DFT results

Formula; System; Functional; Voronoi spin population of the atom [electrons]; net s-electron spin within the atom's projector augmented-wave sphere [electrons]; p-orbital spin population in the atom's PAW sphere [electrons]; d-orbital spin population in the atom's PAW sphere [electrons]
diamond cubic elemental silicon; substitutional nickel dopant, charge -2, spin 1, about C3v symmetry, nucleus: Ni with 4 Si at 2.25 to 2.26 Å, part of the defect and with the most spin; HSE06; 1.092; 0.004; 0.059; 0.857